## Ba3Zn2P4 (space group No. 12), In substituting for Zn, 1 out of 8
PBEsol results
remark: doubtful
net spin moment of the cell: 0.362 μB
largest spin moment on one atom: 0.016 μB

## RbTaSBr4 (space group No. 5), neutral vacant Br site (3-fold site), supercell size: 28 atoms
rVV10 results
remark: doubtful: the moment doesn't fit the electron count, so bands are partly filled on this k-mesh
net spin moment of the cell: 0.900 μB
largest spin moment on one atom: 0.253 μB

## BaSrGeSe4 (space group P21/m), Bi substituting for Ge, 1 in 4
PBEsol results
net spin moment of the cell: 1 μB
largest spin moment on one atom: 0.203 μB

## KInTe2 (space group No. 140), neutral Te-on-In antisite defect, supercell size: 32 atoms
PBEsol+SOC results
net spin moment of the cell: 0.947 μB
largest spin moment on one atom: 0.183 μB
largest orbital moment on one atom, in size: 0.016 μB

## Rb3KCu2P2 (space group No. 6), Ba substituting for K, 1 out of 6
r²SCAN+D3(BJ)-ATM results
remark: doubtful
net spin moment of the cell: 0.000 μB
largest spin moment on one atom: 0.000 μB

## diamond-cubic Ge (space group No. 227), Cr at a substitutional site, 1 out of 54
HSE06 results
net spin moment of the cell: 2 μB
largest spin moment on one atom: 3.101 μB

## chalcopyrite ZnSiAs2, Mn substituting for Zn, 1 out of 10
r²SCAN+rVV10 results
net spin moment of the cell: 5 μB
largest spin moment on one atom: 4.254 μB

## wolframite-type NiMoO4 (space group No. 13), Cu substituting for Ni, 1 out of 4
PBEsol results
remark: not the ground state
net spin moment of the cell: 5 μB
largest spin moment on one atom: 1.373 μB

## CuBC4N4 (space group No. 215), Ga substituting for Cu, 1 out of 4
PBEsol+D3(BJ) results
net spin moment of the cell: 2 μB
largest spin moment on one atom: 0.130 μB

## InGa6P4As3 (space group No. 8), neutral vacant As site (site 3 of 3), supercell size: 42 atoms
PBEsol results
remark: doubtful
net spin moment of the cell: 0.500 μB
largest spin moment on one atom: 0.059 μB

## ScCu2InO4 (space group C2/m), Cd substituting for Sc, 1 in 4
r²SCAN results
net spin moment of the cell: 1 μB
largest spin moment on one atom: 0.163 μB

## InGaZnO4 (space group No. 160), Re substituting for Zn, 1 out of 4
TASK results
remark: doubtful
net spin moment of the cell: 0.105 μB
largest spin moment on one atom: 0.011 μB